Within r2SCAN meta-GGA, LuSnSbO6 (space group Pna21, #33) is found to have an average volume per atom of 12 Å3/atom.
the mercury niobium oxide HgNbO3 (space group P-1, #2) was studied in r²SCAN+rVV10, where its average volume per atom equals 15 Å3/atom.
Within DFT (PBE), the strontium zirconium antimonide SrZrSb (space group I4/mmm, #139) is found to have an average volume per atom of 30 Å3/atom.
Within r2SCAN meta-GGA, La4Ni2ZnSn intermetallic (space group I4/mcm, #140) is found to have an average volume per atom of 27 Å3/atom.